Calculated properties

compound, space group, case, method, mean atomic volume [A^3/atom]
tetragonal Ba4 K1 O1 Sb3, I4/mcm, -2.25% equibiaxial strain in (010), GGA-PBE, 36.0